Task: estimate the PBEsol result for GaIn2P2As (space group #156).
Answer: bulk modulus B_0 66 GPa

Task: estimate the PBEsol result for Hf2Zr2SrBa3O12 (space group #107).
Answer: theoretical E_g (direct) 3.342 eV

Task: estimate the SevenNet-0 (machine-learned potential) result for LiVAsO5 (space group Pnma) (+1.5% uniaxial strain along [100], other dimensions held).
Answer: energy relative to the unstrained structure 0.606 meV/atom and longitudinal stress in uniaxial tension (+) or compression (−) 1.019 GPa

Task: estimate the WC result for AuCa2N (space group #225) (under 2.5 GPa pressure) (remark: doubtful: the gap is so narrow that the bands may be inverted).
Answer: reciprocal of the direction-averaged inverse hole effective mass 0.232 m_0